{"formula": "(11-20)-oriented intermetallic MnNi3Al4 surface", "sg": "R-3m, #166", "xc": "r2SCAN", "surface energy per unit area [J/m²]": 1.7}
{"formula": "(100)-oriented Li2Mn3Si3O10 surface", "sg": "C2/c, #15", "xc": "r2SCAN", "surface energy per unit area [J/m²]": 0.9}